Crystal; System; Functional; Remark; ΔH_rxn(298 K) [eV]
reaction Rh(CH2CHCHCH2)Cp(g) + 47/6 O3(g) → Rh(s) + 9 CO2(g) + 11/2 H2O(g); -; ωB97M(2) with measured sublimation enthalpies; the same calculation in ωB97M-V missed its lab check; -66.46
reaction TiCl4(g) + 4 Si2H6(g) → TiSi2(s) + 2 SiCl2(g) + 4 H2(g) + 4 SiH4(g); -; CCSD(T) with measured sublimation enthalpies and rev-vdW-DF2's formation energy of the solid; -; 1.27
net reaction W(CH3)6(g) + 3H2(g) = W(s) + 6CH4(g); -; ωB97M(2) with measured sublimation enthalpies; the same calculation in ωB97M-V missed its lab check; -7.15
the reaction 1/3 [CuCl]3(g) + 1/6 (CH3)3CNH2(g) → Cu(s) + 1/6 CH3CCH(g) + 1/6 HCN(g) + HCl(g); -; CCSD(T) with measured sublimation enthalpies; -; 0.87
reaction Ir(hfac)(CO)2(g) + 5/2 O2(g) → Ir(s) + 5/2 CF2O(g) + 2 CO2(g) + 5/2 CO(g) + HF(g); hfac: hexafluoroacetylacetonate; ωB97M(2) with measured sublimation enthalpies; the same calculation in ωB97M-V missed its lab check; -9.26
reaction 1/2 [RuCl2(CO)3]2(g) + 2/3 AlH3(N(CH3)3)(g) → Ru(s) + 2/3 AlCl3(g) + 2/3 N(CH3)3(g) + 3 CO(g) + H2(g); -; CCSD(T) with measured sublimation enthalpies; -; 0.08
the reaction 2 Ni(dmap)2(g) + 4 SiHCl3(g) → Ni2Si(s) + 4 CH3N(CH3)CH2C(CH3)O(g) + 3 SiCl4(g) + 4 H2(g); dmap: 1-dimethylamino-2-propoxide; ωB97M(2) with measured sublimation enthalpies and rev-vdW-DF2's formation energy of the solid; the same calculation in ωB97M-V missed its lab check; 1.61
the reaction 3 MoO2Br2(g) + 4 SiH4(g) → Mo(s) + 2 MoOBr3(g) + 4 SiO(g) + 8 H2(g); -; ωB97M(2) with measured sublimation enthalpies; the same calculation in ωB97M-V missed its lab check; 4.75